DFT results

compound & space group & system & method & energy relative to the unstrained cell [meV/atom] & mean in-plane stress, positive in tension [GPa] \\
\hline
In3Ga2P4As & Imm2 & -0.5% biaxial strain in the (001) plane & r²SCAN-L & 0.457 & -0.506 \\